## O1-nickel dioxide, point defect As(O), 1/18 substitution
r2SCAN+D3(BJ) results
a: 2.815 Å
length of lattice vector c: 4.328 Å
volumetric strain based on volume per atom: 1.893 %

## Ba2Ti5O9 (space group P4/mmm), point defect V(O)× (site 3 of 4), calculated in a cell of 32 atoms
DFT-r2SCAN results
average outward displacement of the defect's nearest neighbors: 0.176 Å
maximum host-atom displacement: 0.188 Å

## Hf5TaRu6 (space group Immm)
DFT-PBEsol results
K0: 222 GPa

## Hf3Ti3Al2 (space group Pmmm), point defect Sn(Al), 1/8 substitution
MVS results
electronic DOS in a window of about ±0.4 eV centered on the Fermi energy: 1.017 states/eV per atom

## SrCaCr2O8 (space group I-4m2), neutral F interstitial, 36-atom cell
DFT-PBEsol results
total magnetic moment per cell: 1 Bohr magnetons
largest atomic spin magnetic moment: 0.404 Bohr magnetons

## Ga2AlSb3 (space group Cc), point defect P(Sb) (site 1 of 3), 16.7% P doping
WC results
computed largest gap near EF: 0.221 eV
computed energy gap between occupied and unoccupied states: 0.221 eV

## Li3YAs2 (space group P-3m1)
DFT-r2SCAN results
harmonic mean of the directional hole effective masses: 0.287 m_e

## Sr3InO (space group Pm-3m)
DFT-PBEsol results
electronic DOS in a window of about ±0.4 eV centered on the Fermi energy: 0.666 states/eV per atom